1. TaTi3Si4C8 (R3m), at 4 GPa: HSE06 hybrid DFT calculated band gap 0.00 eV